{"compound": "cyclo[CCCH2CHCCHCHCH] adsorbed on Rh(100)", "method": "rev-vdW-DF2", "net Bader charge on the adsorbate [e]": -0.54, "work function change on adsorption (one adsorbate per 1.16 nm²) [eV]": -0.83, "highest harmonic wavenumber of the adsorbate [cm-1]": 3040}
{"compound": "NH2 on unpassivated, bare Cu(110)", "system": "molecular adsorption, coverage 0.93 nm⁻²", "method": "r²SCAN+rVV10", "net Bader charge on the adsorbate [e]": -0.45, "work function change on adsorption [eV]": -0.25, "magnitude of the adsorbate's Hirshfeld spin moment [μB]": 0.00}
{"compound": "SiH2Cl2 adsorption on AlN(10-10) bearing Al–NH2 and N–H terminations, one per top atom", "system": "molecular adsorption, coverage 1.08 nm⁻²", "method": "r²SCAN+rVV10", "remark": "partly dissociated, with a bond stretched by over 18%", "net Bader charge on the adsorbate [e]": -0.04, "vacuum level shift on adsorption [eV]": 1.64}
{"compound": "Sn(NMe2)4 adsorbed on θ-TaN(0001), with a full layer of NH in the places of the next N", "system": "coverage 1.12 per nm², intact", "method": "r²SCAN+rVV10", "remark": "an idealized termination", "net Bader charge on the adsorbate [e]": 0.00, "work function change on adsorption [eV]": -0.35}
{"compound": "atomic N adsorbed on Si-terminated CoSi2(111) precovered with 9.9 N per nm²", "system": "supercell area of 1.12 nm²", "method": "rev-vdW-DF2", "remark": "the surface itself rearranges; the layer rearranges into a higher form than its reference, and a lower one may exist; may include a further rebuilding of the surface", "net Bader charge on the adsorbate [e]": -2.03, "work function change on adsorption [eV]": -0.01, "highest harmonic wavenumber of the adsorbate [cm-1]": 823}
{"compound": "SiHCl3 on CH3-covered, Si-terminated NbSi2(10-12) (CH3 coverage 7.8 nm⁻²)", "system": "supercell area of 1.53 nm²", "method": "rev-vdW-DF2", "remark": "the surface itself rearranges; may include a further rebuilding of the surface", "net Bader charge on the adsorbate [e]": -0.02, "work function change on adsorption [eV]": 0.19, "highest harmonic wavenumber of the adsorbate [cm-1]": 2204}
{"compound": "Hf(NH2)F4 adsorbed on the Hf/N termination of HfN(100)", "method": "rev-vdW-DF2", "net Bader charge on the adsorbate [e]": -0.97, "work function change on adsorption (one adsorbate per 1.03 nm²) [eV]": 0.88, "highest harmonic wavenumber of the adsorbate [cm-1]": 3431}
{"compound": "InMe3 adsorbed on a free monolayer of MoSe2", "system": "molecular adsorption, coverage 0.66 nm⁻²", "method": "r²SCAN+rVV10", "net Bader charge on the adsorbate [e]": -0.04, "vacuum level shift on adsorption [eV]": 0.14}
{"compound": "Ru(CO)4 adsorbed on CO-precovered Ru(0001) with 7.9 CO per nm²", "system": "supercell area of 1.02 nm²", "method": "rev-vdW-DF2", "remark": "a ligand is bound by another atom than usual", "net Bader charge on the adsorbate [e]": -0.45, "work function change on adsorption [eV]": 0.10, "highest harmonic wavenumber of the adsorbate [cm-1]": 2055}
{"compound": "Si2H6 adsorbed on Si-terminated tetragonal WSi2(112) precovered with 9.6 CO per nm²", "system": "supercell area of 1.24 nm²", "method": "rev-vdW-DF2", "remark": "the surface itself rearranges; the layer rearranges into a lower form than its reference; an adsorbed state may be short-lived; the layer has a lower arrangement that the search missed; the search may have missed a lower arrangement of the layer; may include a further rebuilding of the surface; the layer is metastable", "net Bader charge on the adsorbate [e]": 0.09, "work function change on adsorption [eV]": -0.34, "highest harmonic wavenumber of the adsorbate [cm-1]": 2190}
{"compound": "tetrakis(dimethylamido)hafnium(IV) on the clean TiC(100) surface", "system": "molecular adsorption, coverage 0.82 nm⁻²", "method": "r²SCAN+rVV10", "net Bader charge on the adsorbate [e]": -0.11, "work function change on adsorption [eV]": -0.82}
{"compound": "NF3/GaAs(110) adsorption system with a bare substrate", "system": "molecular adsorption, coverage 0.74 nm⁻²", "method": "r²SCAN+rVV10", "remark": "at best metastable, as a reacted form is lower in r2SCAN+rVV10", "net Bader charge on the adsorbate [e]": -0.03, "vacuum level shift on adsorption [eV]": -0.11}
{"compound": "W(CO)6 on bare, buckled-dimer Si0.5Ge0.5(100) with p(2×2) periodicity", "system": "molecular adsorption, coverage 0.82 nm⁻²", "method": "r²SCAN+rVV10", "remark": "one random arrangement of the alloy", "net Bader charge on the adsorbate [e]": -0.09, "vacuum level shift on adsorption [eV]": -0.11}
{"compound": "SiHCl3 adsorbed at Co/Si-terminated CoSi(100) with 0.6 nm⁻² of pre-adsorbed iPr-dad", "system": "1.56 nm² cell, iPr-dad: 1,4-diisopropyl-1,4-diazabutadiene", "method": "rev-vdW-DF2", "net Bader charge on the adsorbate [e]": -0.38, "work function change on adsorption [eV]": 0.44, "highest harmonic wavenumber of the adsorbate [cm-1]": 1876}
{"compound": "NH2NH adsorbed on Mo(110) precovered with 2.3 (EtCp) per nm²", "system": "1.75 nm² cell", "method": "rev-vdW-DF2", "net Bader charge on the adsorbate [e]": -0.52, "work function change on adsorption [eV]": -0.13, "highest harmonic wavenumber of the adsorbate [cm-1]": 3341}
{"compound": "Al(CH3)2 on Al-terminated RuAl(100) with 13.0 F atoms per nm² preadsorbed", "system": "supercell area of 1.07 nm²", "method": "rev-vdW-DF2", "remark": "the surface itself rearranges", "net Bader charge on the adsorbate [e]": 0.95, "work function change on adsorption [eV]": -0.74, "highest harmonic wavenumber of the adsorbate [cm-1]": 3017}
{"compound": "H2 adsorbed on the I-precovered (7.5 nm⁻²), Al/Ni-terminated NiAl(110) surface", "system": "supercell area of 0.94 nm²", "method": "rev-vdW-DF2", "net Bader charge on the adsorbate [e]": -0.01, "work function change on adsorption [eV]": 0.00, "highest harmonic wavenumber of the adsorbate [cm-1]": 4274}
{"compound": "BCl3 on the unhydrogenated diamond(100) (2×1) surface with symmetric C–C dimers", "system": "molecular adsorption, coverage 0.99 nm⁻²", "method": "r²SCAN+rVV10", "remark": "a lower magnetic state wasn't used; at best metastable, as a reacted form is lower in r2SCAN+rVV10", "net Bader charge on the adsorbate [e]": -0.01, "vacuum level shift on adsorption [eV]": -0.10}
{"compound": "Ir(cod)Cp adsorbed on Ir(111) precovered with 5.6 NH per nm²", "system": "1.61 nm² cell, cod: 1,5-cyclooctadiene", "method": "rev-vdW-DF2", "remark": "the layer has a lower arrangement that the search missed; the search may have missed a lower arrangement of the layer", "net Bader charge on the adsorbate [e]": -0.03, "work function change on adsorption [eV]": 0.03, "highest harmonic wavenumber of the adsorbate [cm-1]": 3153}
{"compound": "acetylacetone (enol) adsorbed on 4H-SiC(000-1), with one H on each top C atom", "system": "molecular adsorption, coverage 1.02 nm⁻²", "method": "r²SCAN+rVV10", "net Bader charge on the adsorbate [e]": -0.01, "vacuum level shift on adsorption [eV]": -0.14}
{"compound": "SiH2I2 on Si(111) whose top Si atoms each carry one Cl", "system": "molecular adsorption, coverage 0.87 nm⁻²", "method": "r²SCAN+rVV10", "net Bader charge on the adsorbate [e]": 0.03, "vacuum level shift on adsorption [eV]": -0.01}
{"compound": "SiHI2 on N(CH3)2-covered, Si-terminated Mo3Si(110) (N(CH3)2 coverage 3.7 nm⁻²)", "system": "supercell area of 1.35 nm²", "method": "rev-vdW-DF2", "remark": "the layer rearranges into a higher form than its reference, and a lower one may exist; the search may have missed a lower arrangement of the layer", "net Bader charge on the adsorbate [e]": -0.60, "work function change on adsorption [eV]": 0.78, "highest harmonic wavenumber of the adsorbate [cm-1]": 1435}
{"compound": "SiH4 adsorbed on Si-terminated tetragonal MoSi2(112) precovered with 3.6 (Cp) per nm²", "system": "supercell area of 1.65 nm²", "method": "rev-vdW-DF2", "remark": "the search may have missed a lower arrangement of the layer", "net Bader charge on the adsorbate [e]": 0.00, "work function change on adsorption [eV]": 0.00, "highest harmonic wavenumber of the adsorbate [cm-1]": 2188}
{"compound": "SiHCl3* on rutile SnO2(110) fluorinated with 4.7 on-top and 4.7 bridging F per nm²", "system": "molecular adsorption, coverage 0.78 nm⁻²", "method": "r²SCAN+rVV10", "remark": "at best metastable, as a reacted form is lower in r2SCAN+rVV10", "net Bader charge on the adsorbate [e]": 0.05, "vacuum level shift on adsorption [eV]": -0.38}
{"compound": "CH3 adsorbed on Ru/Si-terminated CsCl-type RuSi(110) precovered with 6.2 CO per nm²", "system": "0.97 nm² cell", "method": "rev-vdW-DF2", "remark": "the surface itself rearranges", "net Bader charge on the adsorbate [e]": -0.62, "work function change on adsorption [eV]": -0.09, "highest harmonic wavenumber of the adsorbate [cm-1]": 3046}
{"compound": "O2 on unpassivated, bare Re(0001)", "system": "molecular adsorption, coverage 0.95 nm⁻²", "method": "r²SCAN+rVV10", "remark": "at best metastable, as a reacted form is lower in r2SCAN+rVV10", "net Bader charge on the adsorbate [e]": -0.61, "work function change on adsorption [eV]": 0.37, "magnitude of the adsorbate's Hirshfeld spin moment [μB]": 0.00}
{"compound": "GaMe3 adsorbed on fluorinated hexagonal La2O3(0001), with 15.0 F per nm²", "system": "molecular adsorption, coverage 0.83 nm⁻²", "method": "r²SCAN+rVV10", "remark": "one of several forms of this termination; the surface is metastable, as it has a lower form", "net Bader charge on the adsorbate [e]": 0.03, "vacuum level shift on adsorption [eV]": -0.13}
{"compound": "pyridine adsorbed on hydroxylated α-Al2O3(1-102), with 4.1 terminal OH and 4.1 bridging OH per nm²", "system": "molecular adsorption, coverage 0.82 nm⁻²", "method": "r²SCAN+rVV10", "net Bader charge on the adsorbate [e]": 0.00, "vacuum level shift on adsorption [eV]": -0.73}
{"compound": "Al(C2H5)3 adsorbed on Al-terminated θ-CuAl2(001) precovered with 3.3 (Cp) per nm²", "system": "1.83 nm² cell", "method": "rev-vdW-DF2", "net Bader charge on the adsorbate [e]": -0.01, "work function change on adsorption [eV]": 0.32, "highest harmonic wavenumber of the adsorbate [cm-1]": 2981}
{"compound": "Al(C2H5)3 adsorbed on Al-terminated Al3Ti(110) precovered with 7.1 Br per nm²", "system": "1.4 nm² cell", "method": "rev-vdW-DF2", "remark": "the surface itself rearranges; the layer has a lower arrangement that the search missed; the search may have missed a lower arrangement of the layer; may include a further rebuilding of the surface", "net Bader charge on the adsorbate [e]": 0.00, "work function change on adsorption [eV]": 0.20, "highest harmonic wavenumber of the adsorbate [cm-1]": 2982}
{"compound": "Si2Cl6 adsorbed at Ni/Si-terminated NiSi(111) with 0.6 nm⁻² of pre-adsorbed iPr-dad", "system": "1.54 nm² cell, iPr-dad: 1,4-diisopropyl-1,4-diazabutadiene", "method": "rev-vdW-DF2", "net Bader charge on the adsorbate [e]": -0.10, "work function change on adsorption [eV]": 0.14, "highest harmonic wavenumber of the adsorbate [cm-1]": 579}
{"compound": "MeSH adsorbed on bare monoclinic ZrO2(-111)", "system": "molecular adsorption, coverage 0.75 nm⁻²", "method": "r²SCAN+rVV10", "remark": "at best metastable, as a reacted form is lower in r2SCAN+rVV10", "net Bader charge on the adsorbate [e]": 0.05, "vacuum level shift on adsorption [eV]": -0.26}